DFT results

Q: What does ωB97M-V//ωB97X-D3(BJ) give for the gas-phase dissociative electron attachment e⁻ + NHMe → CH3⁻ + NH (parent molecule: methylaminyl radical) (remark: not checked against measurements)?
A: The thermochemical threshold at 0 K is 3.30 eV.

Task: estimate the rev-vdW-DF2 result for the decomposition Si<sub>3</sub>H<sub>8</sub>* → SiH<sub>3</sub>SiHSiH<sub>3</sub>* + H* over MnP-structured RhSi (011), Si termination, axes b < a < c (remark: this method missed its lab check; it probably has a faster way to split).
Answer: activation barrier relative to the adsorbed reactant 0.85 eV and E<sub>TS</sub> − E(gas-phase reactant) -0.27 eV

Q: What does r²SCAN give for a Ga atom (bonded to 5 O; 2.89 Å from the defect) at interstitial H (charge +1; as a hydroxyl; nearest metals Ga at 2.4 Å, Zn at 2.4 Å, Zn at 2.5 Å, Zn at 2.8 Å and Ga at 2.9 Å) in amorphous-phase InGaZnO<sub>4</sub> (remark: such values missed their lab check; a learned potential made the glass)?
A: The C_Q (e²qQ/h) of ⁷¹Ga is 12.2 MHz and the asymmetry parameter of the nuclear quadrupole interaction is 0.55.

Q: What does r2SCAN+rVV10 give for the reaction La* + F* + HI(g) → LaI* + HF(g) at a top La atom (originally bonded to 9 F) on LaF<sub>3</sub> (0001) (1.33 nm² surface cell) (remark: not checked against measurements)?
A: The reaction energy of the ligand uptake step is -0.15 eV.